1. Ge2SnMgO4 (#99), at 1.5 GPa: HSE06@PBE calculated bandgap 2.12 eV
2. FeNi2F9 (#164): DFT (r2SCAN) maximum spin magnetic moment on a single atom 4.120 μB